Calculated properties

Q: What does ωB97M-V/C-PCM//B3LYP-D4 give for silicon–chlorine bond cleavage by H3PO4 in aqueous media on a halogen-etched silicon surface modeled as a Si(SiH3)3–Cl cluster (plus 3 explicit H2O, etchant conc. 1 M, proceeding associatively) (remark: this method missed its lab check; no saddle was found, so a constrained structure stands in for it)?
A: The ΔG_TS2 relative to the free reactants (Si-Cl breaking, T = 25 °C) is 54.3 kJ mol⁻¹.

Task: estimate the r2SCAN-D4/SMD//B3LYP-D4 result for the HF-mediated hydrolysis of the Si–Br bond on halogen-etched silicon in aqueous media (cluster model: Si(SiH3)3–Br) (plus 3 explicit H2O, etchant conc. 1 M, proceeding associatively) (remark: this method missed its lab check; in ωB97M-V/SMD it lies below a neighboring minimum, so is no barrier from that side).
Answer: Gibbs energy change from the separated reactants to transition state 2 (Si–Br bond scission accompanied by 2 hydrogen transfers) at 25 °C 21.5 kJ mol⁻¹

Task: estimate the LC-ωPBE-D3(BJ)/SMD//B3LYP-D4 result for water-induced rupture of the Ge–Ge bond in the model SiGe cluster GeH(GeH3)(SiH3)-GeH3 in aqueous medium (microsolvated by 3 additional waters, in pure water, direct adduct-free channel) (remark: this method missed its lab check; in ωB97M-V/SMD it lies below a neighboring minimum, so is no barrier from that side).
Answer: G_rel of transition state 2 (H transfer and Ge–O bond rupture, 25 °C, zero at the isolated reactants) 168.1 kJ mol⁻¹

Q: What does PBE0-D3(BJ)/SMD//B3LYP-D4 give for ethylenediamine-mediated hydrolysis of the Si–O linkage in the SiO2 model compound Si(OSiH3)2(OH)-OSiH3 under aqueous conditions (plus 3 explicit H2O, etchant conc. 1 M, proceeding associatively) (remark: this method missed its lab check; in ωB97M-V/SMD it lies below a neighboring minimum, so is no barrier from that side)?
A: The relative Gibbs energy of TS2 (hydrogen transfer, 25 °C, separated reactants as zero) is 34.7 kJ mol⁻¹.

Task: estimate the PBE0-D3(BJ)/SMD//B3LYP-D4 result for the aqueous B(OH)2-OB(OH)2 + HF + H3O⁺ reaction (B–O cleavage, B2O3 cluster model) (associative mechanism, 3 additional explicit waters, preformed etchant complex at 1 mol/L) (remark: this method missed its lab check; in ωB97M-V/SMD it lies below a neighboring minimum, so is no barrier from that side).
Answer: ΔG‡ of TS2 (2 H transfers) measured from the separated reactants at 25 °C 20.5 kJ mol⁻¹

Task: estimate the PBE0-D3(BJ)/SMD//B3LYP-D4 result for the reaction of the OH⁻ anion with SiH2(GeH3)–GeH3 (model compound for SiGe) that cleaves the Si–Ge linkage in water (plus 3 explicit H2O, etchant conc. 1 M, proceeding associatively) (remark: this method missed its lab check; no saddle was found, so a constrained structure stands in for it; in ωB97M-V/SMD it lies below a neighboring minimum, so is no barrier from that side).
Answer: ΔG_TS2 relative to the free reactants (Si-Ge breaking, T = 25 °C) 40.8 kJ mol⁻¹

Task: estimate the ωB97M-V/SMD//B3LYP-D4 result for water attack on SiH(OSiH3)2–OSiH3 (molecular model of hydridosilsesquioxane) in the aqueous phase with cleavage of the Si–O bond (3 additional explicit water molecules, pure water, associative mechanism) (remark: this method missed its lab check; in ωB97M-V/SMD it lies below a neighboring minimum, so is no barrier from that side).
Answer: relative Gibbs energy of TS2 (hydrogen transfer, 25 °C, separated reactants as zero) 78.7 kJ mol⁻¹ and TS3 free energy vs. free reactants (H transfer with Si-O bond rupture, 25 °C) 80.6 kJ mol⁻¹

Q: What does ωB97M-V/C-PCM//B3LYP-D4 give for the attack of NH3(aq) that breaks the Si–N bond of Si(NH2)3-NHSiH3 (a cluster representing silicon nitride) (plus 3 explicit H2O, etchant conc. 1 M, proceeding associatively) (remark: this method missed its lab check; in ωB97M-V/SMD it lies below a neighboring minimum, so is no barrier from that side)?
A: The relative Gibbs energy of TS2 (hydrogen transfer, 25 °C, separated reactants as zero) is 102.7 kJ mol⁻¹.

Q: What does r2SCAN-D4/SMD//B3LYP-D4 give for Si–N bond cleavage by F⁻ in the silicon nitride cluster model Si(NH2)3-NHSi(OH)3 in aqueous solution (plus 3 explicit H2O, etchant conc. 1 M, proceeding associatively) (remark: this method missed its lab check; in ωB97M-V/SMD it lies below a neighboring minimum, so is no barrier from that side)?
A: The relative Gibbs energy of TS2 (hydrogen transfer, 25 °C, separated reactants as zero) is 24.7 kJ mol⁻¹ and the free energy of the H-transfer transition state TS4 relative to the isolated reactants at 25 °C is 16.0 kJ mol⁻¹.

Q: What does ωB97M-V/SMD//B3LYP-D4 give for the aqueous cleavage of the Si-N bond of Si(OH)3-NH2 (a cluster model of silicon nitride) by water (4 further explicit waters, in pure water, associative path) (remark: this method missed its lab check; in ωB97M-V/SMD it lies below a neighboring minimum, so is no barrier from that side)?
A: The ΔG‡ of TS2 (2 H transfers) measured from the separated reactants at 25 °C is 47.0 kJ mol⁻¹.

Task: estimate the ωB97M-V/C-PCM//B3LYP-D4 result for the aqueous cleavage of the Si-As bond of SiH2(OH)-AsH2 (a cluster model of arsenic-doped silicon) by OH⁻ (plus 3 explicit H2O, etchant conc. 1 M, proceeding associatively) (remark: this method missed its lab check; in ωB97M-V/SMD it lies below a neighboring minimum, so is no barrier from that side).
Answer: ΔG_TS2 relative to the free reactants (Si-As breaking, T = 25 °C) -20.4 kJ mol⁻¹

Q: What does r2SCAN-D4/SMD//B3LYP-D4 give for the reaction of NH3 with Si(GeH3)(OH)2–GeH3 (model compound for SiGe) that cleaves the Si–Ge linkage in aqueous solution (plus 3 explicit H2O, etchant conc. 1 M, proceeding associatively) (remark: this method missed its lab check; in ωB97M-V/SMD it lies below a neighboring minimum, so is no barrier from that side; the vibrations don't confirm a saddle)?
A: The ΔG_TS2 relative to the free reactants (Si-Ge breaking, T = 25 °C) is 68.3 kJ mol⁻¹.

Q: What does r2SCAN-D4/SMD//B3LYP-D4 give for the cleavage of the Ge–H bond in the GeH(SiH3)(OH)–H cluster model of SiGe by OH⁻ in aqueous solution (plus 3 explicit H2O, etchant conc. 1 M, proceeding associatively) (remark: this method missed its lab check; no saddle was found, so a constrained structure stands in for it)?
A: The ΔG_TS2 relative to the free reactants (Ge-H breaking, T = 25 °C) is 93.9 kJ mol⁻¹.

Task: estimate the PBE0-D3(BJ)/SMD//B3LYP-D4 result for In–P bond oxidation in InCl2(H2O)-PH2 (InP cluster model) by aqueous Br2 (3 extra explicit H2O, [etchant] = 1 M, multistep oxidation pathway) (remark: this method missed its lab check; the vibrations don't confirm a saddle; includes the metal's uptake of water; the metal may hold too few waters).
Answer: ΔG_TS2 relative to the free reactants (In-P breaking, T = 25 °C) -136.5 kJ mol⁻¹

Task: estimate the r2SCAN-D4/SMD//B3LYP-D4 result for ethylenediamine-promoted hydrolytic cleavage of the Si–N bond of Si(OH)3-NH2 (a cluster representing silicon nitride) in water (plus 3 explicit H2O, etchant conc. 1 M, proceeding associatively) (remark: this method missed its lab check; in ωB97M-V/SMD it lies below a neighboring minimum, so is no barrier from that side).
Answer: relative Gibbs energy of TS2 (hydrogen transfer, 25 °C, separated reactants as zero) -11.6 kJ mol⁻¹

Q: What does LC-ωPBE-D3(BJ)/SMD//B3LYP-D4 give for the aqueous cleavage of the B-O bond of B(OH)2-OSi(OH)3 (a cluster model of borosilicate glass) by water (helped by ethylenediamine) (plus 3 explicit H2O, etchant conc. 1 M, proceeding associatively) (remark: this method missed its lab check; in ωB97M-V/SMD it lies below a neighboring minimum, so is no barrier from that side)?
A: The ΔG‡ of TS2 (2 H transfers) measured from the separated reactants at 25 °C is 19.9 kJ mol⁻¹.

Q: What does ωB97M-V/SMD//B3LYP-D4 give for the aqueous cleavage of the Ge-Si bond of Ge(SiH3)(OH)2-SiH3 (a cluster model of SiGe) by two HF (3 further explicit waters, etchant at 1 mol/L, its parts already together, direct path with no adduct) (remark: this method missed its lab check; in ωB97M-V/SMD it lies below a neighboring minimum, so is no barrier from that side)?
A: The ΔG‡ of TS2 (2 H transfers) measured from the separated reactants at 25 °C is 143.7 kJ mol⁻¹.

Q: What does ωB97M-V/C-PCM//B3LYP-D4 give for the aqueous cleavage of the In-O bond of In(OH)2(H2O)-OIn(OH)2(H2O) (a cluster model of In2O3) by H3PO4 (3 further explicit waters, etchant at 1 mol/L, a path on which the metal first binds the new group) (remark: this method missed its lab check; in ωB97M-V/SMD it lies below a neighboring minimum, so is no barrier from that side; includes the metal's uptake of water; the metal may hold too few waters; forms with a further bridge, which can be much lower, were left out)?
A: The relative Gibbs energy of TS2 (hydrogen transfer, 25 °C, separated reactants as zero) is -87.6 kJ mol⁻¹.

Task: estimate the r2SCAN-D4/SMD//B3LYP-D4 result for the attack of H3PO4(aq) that breaks the Si–N bond of SiF3-NH2 (a cluster representing silicon nitride) (plus 3 explicit H2O, etchant conc. 1 M, proceeding associatively) (remark: this method missed its lab check; in ωB97M-V/SMD it lies below a neighboring minimum, so is no barrier from that side).
Answer: relative Gibbs energy of TS2 (hydrogen transfer, 25 °C, separated reactants as zero) 3.6 kJ mol⁻¹

Q: What does r2SCAN-D4/SMD//B3LYP-D4 give for the aqueous cleavage of the Ga-As bond of Ga(OH)2(H2O)-AsH2 (a cluster model of GaAs) by water (6 further explicit waters, in pure water, hydrolysis) (remark: this method missed its lab check; in ωB97M-V/SMD it lies below a neighboring minimum, so is no barrier from that side; includes the metal's uptake of water; the metal may hold too few waters)?
A: The ΔG_TS2 relative to the free reactants (Ga-As breaking, T = 25 °C) is -5.5 kJ mol⁻¹.

Q: What does ωB97M-V/SMD//B3LYP-D4 give for hydrolytic cleavage of the gallium–phosphorus bond of the GaP model compound Ga(OH)2(H2O)-PH2 by H2O in an aqueous medium (+3 explicit H2O, pure H2O, hydrolysis) (remark: this method missed its lab check; in ωB97M-V/SMD it lies below a neighboring minimum, so is no barrier from that side; includes the metal's uptake of water; the metal may hold too few waters)?
A: The ΔG_TS2 relative to the free reactants (Ga-P breaking, T = 25 °C) is 5.6 kJ mol⁻¹.

Q: What does PBE0-D3(BJ)/SMD//B3LYP-D4 give for H3PO4-mediated hydrolytic scission of the Si–O bond in aqueous Si(OH)3-OZr(OH)3 (a molecular model of zirconium silicate) (plus 3 explicit H2O, etchant conc. 1 M, proceeding associatively) (remark: this method missed its lab check; in ωB97M-V/SMD it lies below a neighboring minimum, so is no barrier from that side; includes the metal's uptake of water; the metal may hold too few waters; forms with a further bridge, which can be much lower, were left out)?
A: The relative Gibbs energy of TS2 (hydrogen transfer, 25 °C, separated reactants as zero) is 12.7 kJ mol⁻¹.

Q: What does ωB97M-V/SMD//B3LYP-D4 give for the cleavage of the Ge–O bond in Ge(OH)3-OH by aqueous HCl (associative mechanism, 3 additional explicit waters, preformed etchant complex at 1 mol/L) (remark: this method missed its lab check; in ωB97M-V/SMD it lies below a neighboring minimum, so is no barrier from that side)?
A: The relative Gibbs energy of TS2 (hydrogen transfer, 25 °C, separated reactants as zero) is 13.6 kJ mol⁻¹.

Task: estimate the ωB97M-V/SMD//B3LYP-D4 result for aqueous-phase silicon–nitrogen bond scission by two HF in silicon nitride modeled as the Si(OH)3-N(SiH3)2 cluster (associative mechanism, 3 additional explicit waters, preformed etchant complex at 1 mol/L) (remark: this method missed its lab check; in ωB97M-V/SMD it lies below a neighboring minimum, so is no barrier from that side).
Answer: relative Gibbs energy of TS2 (hydrogen transfer, 25 °C, separated reactants as zero) 32.9 kJ mol⁻¹